* YNi(SO4)(OH)3 (space group No. 62): r2SCAN+U elastic tensor component C44 34.7 GPa, elastic tensor component C55 45.6 GPa, elastic tensor component C66 47.9 GPa
* AgNbS3 (space group Cmcm): r2SCAN meta-GGA Vzz at the Ag nucleus -15.9 ×10²¹ V/m², silver electric field gradient (EFG) asymmetry parameter 0.21, Vzz at the Nb nucleus 3.67 ×10²¹ V/m², niobium electric field gradient (EFG) asymmetry parameter 0.95, magnitude of the Nb quadrupole coupling constant 28.4 MHz, max. NQR freq. (Nb) 4.37 MHz
* Cu2Ti3P6TeO24 (space group No. 146): r2SCAN meta-GGA m*h,∥c 23 m0
* CeRu2B2 (space group No. 70), 99Ru Mössbauer resonance: r2SCAN meta-GGA Ru isomer shift relative to Ru metal 0.04 mm/s, Ru quadrupole interaction eQV_zz 1.02 mm/s, Vzz at the Ru nucleus 13.2 ×10²¹ V/m², ruthenium electric field gradient (EFG) asymmetry parameter 0.45
* Mo2Co3Rh3 (space group No. 38): r2SCAN meta-GGA nearest-neighbour Mo–Co distance 2.57 angstrom, nearest-neighbour Mo–Rh distance 2.58 angstrom
* Pb6PoSe5 (space group C2/m): r2SCAN+rVV10 Vzz at the Po nucleus -4.12 ×10²¹ V/m², polonium electric field gradient (EFG) asymmetry parameter 0.58
* ZnMnIn2O6 (space group R3): r2SCAN+U Curie temperature 7.5 K, MFA critical temperature Tc 12 K, ΘCW 12 K, spin wave (SW) bandwidth WSW 5.1 meV, spin-wave stiffness constant D 4.7 meV Å², A_exch 0.05 pJ/m
* Sc2Pd8As (space group No. 123): r2SCAN meta-GGA imaginary dielectric function ε2 (interband only) at 3 eV 14, imaginary dielectric function ε2 (interband only) at 5 eV 7.9
* CaNi2Al3 (space group No. 63): r2SCAN meta-GGA mean net atomic charge of Ca from Bader analysis 1.33 e, mean net atomic charge of Ni from Bader analysis -2.39 e, mean net atomic charge of Al from Bader analysis 1.15 e
* K2SrNpCl8 (space group No. 10): r2SCAN+rVV10 NV (300 K) 5.6e+19 per cm³, splitting between the top valence band and the next same-spin band 0.08 eV, magnitude of the VBM offset between spin channels 0.05 eV
* Sc3Zn3C (space group No. 227): r2SCAN meta-GGA Vzz at the Sc nucleus -5.89 ×10²¹ V/m², scandium electric field gradient (EFG) asymmetry parameter 0.27, magnitude of the Sc quadrupole coupling constant 31.3 MHz, max. NQR freq. (Sc) 6.67 MHz, Vzz at the C nucleus 0.83 ×10²¹ V/m², carbon electric field gradient (EFG) asymmetry parameter 0.00
* SrYMg2Au4 (space group No. 166): r2SCAN meta-GGA bare intraband plasma frequency ħω_p 5.10 eV, lowest principal unscreened plasma frequency 3.44 eV, energy of the lowest-lying plasmon 9.19 eV, plasmonic quality factor −ε1/ε2 at 633 nm 0.74, solar absorptance αs (opaque) 31 %, T_vis of a 10 nm film 39 %